- the reaction Si3H8* → SiH3SiHSiH3* + H* on Co/Si-terminated CoSi(100) precovered with 2.6 acac per nm², 1.56 nm² cell, acac: acetylacetonate: rev-vdW-DF2 (remark: not checked against measurements; an adsorbate has partly split; it may split as it lands) reaction energy (each species adsorbed separately) -0.17 eV
- surface reaction CH<sub>3</sub>OH_ads → CH<sub>2</sub>OH_ads + H_ads on Ir(111) with 3.9 × 10¹⁴ cm⁻² of preadsorbed CO, slab cell with a surface area of 1.03 nm²: r2SCAN+rVV10//rev-vdW-DF2 (remark: not checked against measurements) reaction energy (each species adsorbed separately) -0.15 eV
- OH-terminated amorphous SiO<sub>2</sub> (4.1 OH nm⁻²), reaction O-H* + O-As(NMe2)2* → (O)2As(NMe2)* + HNMe2 (later ligand exchange; following O-H* + As(NMe2)3 → O-As(NMe2)2* + HNMe2; the grafted As is bonded to one O of the surface), A<sub>cell</sub> = 1.45 nm²: RPBE//r2SCAN+rVV10 (remark: not checked against measurements; one patch of a glass that a learned potential made) reaction energy (to the separated products) -0.07 eV, reaction energy (to the adsorbed products, before desorption) 0.11 eV, desorption energy of the gaseous product -0.18 eV
- β-Si3N4(0001) with 6.0 NH2 and 6.0 NH per nm², etch step (*N)2(*NH)Si(OCH3) + HCl(g) → (*N)2(*NH)SiCl + CH3OH(g) (HCl replacing OCH3), 1.50 nm² cell: RPBE//r2SCAN+rVV10 (remark: not checked against measurements) reaction energy (from the separated reactants to the separated products) -0.20 eV, reaction energy (from the separated reactants to the adsorbed products, before desorption) -0.20 eV, desorption energy of the gaseous product 0.00 eV
- otherwise H-covered Si(001)-2×1, reaction I* + H* → HI(g) (recombinative desorption) at the two atoms of one dimer (Si-I and Ge-H), 2.36 nm² cell: ωB97M-V//r2SCAN+rVV10 with a CCSD(T) cluster correction (remark: not checked against measurements) reaction energy (to the separated products) 2.85 eV, reaction energy (to the adsorbed products, before desorption) 2.39 eV, desorption energy of the gaseous product 0.46 eV
- surface reaction CH<sub>3</sub>CCH<sub>3</sub>* → CH<sub>3</sub>CCH<sub>2</sub>* + H* over η2-CuAl(001) (Al/Cu termination, b < c < a setting): r2SCAN+rVV10//rev-vdW-DF2 (remark: not checked against measurements) reaction energy (each species adsorbed separately) 0.13 eV
- the reaction Ni(tmeda)(C2H4)Cl* → Ni(tmeda)Cl* + C2H4* on Al-terminated NiAl(100), tmeda: tetramethylethylenediamine: rev-vdW-DF2 (remark: this method puts whole depositions too far uphill; a bond is so stretched that an adsorbate may be little more than its pieces) reaction energy (each species adsorbed separately) -1.94 eV
- CaMgSi<sub>2</sub>O<sub>6</sub> in the amorphous state, reaction Mg-O + NH3 → Mg-NH2 + H-O of one molecule with one Mg-O bond, one 1.96-Å bond chosen as typical, the Mg under attack bonded to 4 O, the departing O to 1 Si, 1 Mg and 1 Ca at 104° and 127° to that bond: r2SCAN+rVV10 (remark: this method missed its lab check on reaction energies; a learned potential made the glass; other bonds change too; the search is unsure in glasses with a metal; the attacked bond doesn't fully break) reaction energy (from the free gas and the empty glass, negative if favourable) 1.41 eV